HSE06 hybrid DFT predicts that Pb3C2Ge [Imm2] has a formation energy of 1.20 eV atom⁻¹.